When Sr2ZrHfO6 [I4/m] is calculated with DFT-r2SCAN (remark: doubtful: it includes the strain energy of another functional's geometry), the enthalpy of formation is -3.69 eV per atom.